compound & space group & functional & L* & a* & b* (CIELAB color) & C*ab \\
\hline
ScZrNiPt & F4̄3m & r2SCAN & 70 & 5 & 6 & 8 \\
AcMg₂Ag & Cmcm & r2SCAN & 86 & -1 & 4 & 4 \\
CeIrGe & Pnma & r2SCAN & 77 & -1 & 5 & 5 \\
La₂Cu₆P₅ & I4/mmm & r2SCAN & 69 & 0.00 & -1 & 1 \\
NbRh₄Zn₃ & P4/mmm & r2SCAN & 79 & -3 & -1 & 3 \\
Rh4Zn2SnGe & P4/mmm & r2SCAN & 74 & 1 & -1 & 1 \\
K₂CaInSb₂ & Ibam & r2SCAN+rVV10 & 63 & 5 & -4 & 6 \\
LiY4ZnAl2 & R-3m & r2SCAN & 77 & 2 & 0.00 & 2 \\
Ti₂Fe₂Ir₂InGa & P4̄m2 & r2SCAN & 74 & 3 & -4 & 5 \\
Sr₂RhHfO₆ & Fm3̄m & r2SCAN & 45 & -2 & 0.00 & 2 \\
Ba₃Pt₈Au & R3m & r2SCAN & 79 & 0.00 & 5 & 5 \\
HfNi₉Sn₂ & P4/mmm & r2SCAN & 82 & 2 & 10 & 10 \\
A15 Nb₃Ga & Pm3̄n & r2SCAN & 81 & 1 & 5 & 5 \\
Zr₂Se & C2/m & r2SCAN & 73 & 2 & 6 & 7 \\
Zr₄Co₃Rh & R3̄m & r2SCAN & 74 & 2 & 0.00 & 2 \\
CaPd2AsP & I4/mmm & r2SCAN & 76 & 2 & 9 & 9 \\
Zr₆SnSb & Amm2 & r2SCAN & 78 & 0.00 & 5 & 5 \\
Sr₂PtSn₃ & Cm & r2SCAN & 79 & -2 & 2 & 3 \\
Nb4GaGeC2 & P-6m2 & r2SCAN & 74 & 3 & -3 & 4 \\
Cs₂NaCaF₆ & Fm3̄m & r2SCAN & 17 & -2 & -5 & 5 \\
vanadium aluminum carbide & R3m & r2SCAN & 74 & -5 & 3 & 6 \\
Fe3Ir & R-3m & r2SCAN & 80 & 2 & 4 & 5 \\
BaMgAlSn₂ & I4̄m2 & r2SCAN & 79 & -1 & -2 & 3 \\
Sr₂Au₂Sn & C2/c & r2SCAN & 80 & 0.00 & 3 & 3 \\
LaAgAl2Si & Imm2 & r2SCAN & 77 & -2 & -3 & 4 \\
MoNiAs2 & P63/mmc & r2SCAN & 77 & -3 & 3 & 4 \\
CrFe & P4/nmm & r2SCAN & 80 & 2 & 0.00 & 2 \\
Ca5Au2Sn & I4/mcm & r2SCAN & 79 & -1 & 4 & 4 \\
Y₄AuGaO & Cmcm & r2SCAN & 77 & 1 & 4 & 4 \\
YRh₄Sn₃ & R3̄m & r2SCAN & 73 & -1 & -1 & 2 \\
Ti₈FeCo₂ & C2/m & r2SCAN & 80 & -1 & 0.00 & 1 \\
Y2ScCu6 & P6/mmm & r2SCAN & 84 & 8 & 20 & 22 \\